Calculated properties

the gas-phase dissociative ionization e⁻ + CF2=CFCH=CH2 → CH2CCFCF2⁺ + H + 2 e⁻ (parent molecule: 1,1,2-trifluoro-1,3-butadiene) was studied in CCSD(T)//ωB97X-D3(BJ), where its thermodynamic energy threshold E_thr at 0 K equals 12.12 eV.